PBEsol ΔSCF on r2SCAN+rVV10 geometries run on hydroxylated m-HfO2(-111) slab with 2.3 singly coordinated and 2.3 bridge-bonded OH groups per nm² of surface, surface Hf atom (bonded to 6 O, and to O of the adsorbate; 1.8 Å below the adsorbate-free surface's top heavy atom; one of 2 alike) beside the adsorbed product of the step O-Hf(OtBu)3* + H2O → O-Hf(OH)(OtBu)2* + tBuOH (earlier: Hf(OtBu)4 binds at O-H and loses OtBu as tBuOH), coverage 0.76 per nm² (remark: its lab check passed, but had no case like this; the product may have lower forms; less sure for a transition metal in a compound) finished: Hf 4f7/2 BE shift from the substrate signal = 0.14 eV